Computed values

| formula | functional | valence band lineup (film measured from the substrate) [eV] | conduction band lineup (film measured from the substrate) [eV] |
|---|---|---|---|
| V2Se9(110) [C2/c] covered by InGaN2(100) [Pmc21] [wurtzite (11-20)] | r2SCAN+rVV10 with HSE06 band edges | -0.225 | -0.165 |